Calculations on Pb4SiGe3 [R3m] with LDA (remark: without LO-TO splitting) yield a highest zone-center phonon frequency of 384 cm⁻¹.

Calculations on CdGa2O4 [P-42m] with mBEEF (remark: doubtful) yield a hole mass (harmonic mean over directions) of 0.952 m_e.

Calculations on Si3C [Imm2] with PET-OMat-S (machine-learned potential) yield a formation energy of 0.41 eV per atom.

With HSEsol, we obtain for Al2TeSe [R3m] (at the lattice parameters of Ga2TeSe) a calculated band gap of 1.41 eV.

Calculations on Hg4ZnS5 [I-4m2] with r2SCAN yield a volume of 24.6 Å³ per atom.

Calculations on InAl4P5 [I-4] with r2SCAN yield a bulk modulus of 86 GPa.

With r2SCAN, we obtain for Ba2ScAuO6 [Fm-3m] (remark: doubtful) a mean electron effective mass of 0.54 electron masses.

Calculations on Ga5AlN4As2 [P3m1] with r2SCAN yield a density of 5.294 g/cm³, a mean distance to the nearest neighbour of 1.986 Å, a lattice constant a of 3.074 Å, a lattice constant c of 22.28 Å and a mean distance from the N site to its 4 nearest neighbours of 1.885 Å.